Q: What does HSE give for chalcopyrite ZnSiP2 [I-42d]?
A: The HSE06 conduction-band complexity factor is 1.4, the smallest principal electron effective mass (HSE06) is 0.27 m0, the HSE06 conduction-band effective mass in the heavy-mass direction is 0.81 m0, the smallest HSE06-calculated vertical energy difference between the electron band and the next band near the CB edge is 0.44 eV, the assured electron complexity factor (HSE06) is 1.3 and the assured HSE06 electron DOS effective mass is 0.41 m0.

Q: What does r²SCAN give for Cu2Te2Se [P-1]?
A: The B0 is 37 GPa.

Task: estimate the r²SCAN result for Zn9Ga4Te11 [Cm] (gap: HSE06, wavelength: 589, thickness: 500).
Answer: computed Kane energy at the minimum direct band gap 1.05 eV

Task: estimate the the Boltzmann equation for a metal (r²SCAN, scaled by Ziman's formula, with PBEsol's spin-orbit correction) result for La5BiTe4 [I4/mmm].
Answer: phonon contribution to the resistivity at 77 K from Ziman's formula with the r2SCAN functional and any spin-orbit coupling (SOC) correction 7.00 micro-ohm cm

Task: estimate the r²SCAN result for V4C3 [Cmmm].
Answer: r2SCAN resistivity of a square wire of width 8 nm at room temperature, including any spin-orbit correction 26.9 micro-ohm cm, electron mean free time in the Drude model at room temperature 10.6 fs, phonon contribution to the resistivity at 77 K from Ziman's formula with the r2SCAN functional and any spin-orbit coupling (SOC) correction 1.86 micro-ohm cm, r2SCAN plasma frequency 3.95 eV, d ln ρe-ph/dT at room temperature (r2SCAN, SOC-corrected where applicable) 0.463 % per K and resistivity along the most resistive direction divided by that along the least resistive (r²SCAN, any spin-orbit correction included) 2.22

Q: What does r²SCAN+U give for Fe2CrVO6 [R3]?
A: The average volume per atom is 10 Å³/atom.

Task: estimate the Boltzmann equation in PET-MAD, on a structure that the potential relaxed and DFT didn't result for YZr6Ni7In3Bi4 [R3] (temperature: 300).
Answer: directionally averaged lattice contribution to the thermal conductivity at room temperature (MLFF + BTE) 5.34 W/(m K), largest principal value of the lattice thermal conductivity tensor at room temperature (machine learning interatomic potential, phonon BTE) 5.52 W/(m K), phonon thermal conductivity κph in the direction where it is lowest, from the Boltzmann equation with an ML potential at room temperature 5.25 W/(m K), MLIP-based Boltzmann-transport lattice thermal conductivity anisotropy (highest/lowest direction) at room temperature 1.05, orientation-averaged phonon thermal conductivity at room temperature excluding phonon-isotope scattering (BTE with MLIP force constants) 5.37 W/(m K) and average phonon linewidth as a percentage of frequency at room temperature from a BTE calculation with a machine learning potential (MLP) 0.80 %

Q: What does r²SCAN give for USi3 [Pm-3m]?
A: The enthalpy of formation is -0.3 eV atom⁻¹.
In experiments on it, the formation enthalpy is -31.2 kcal/mol (298 K).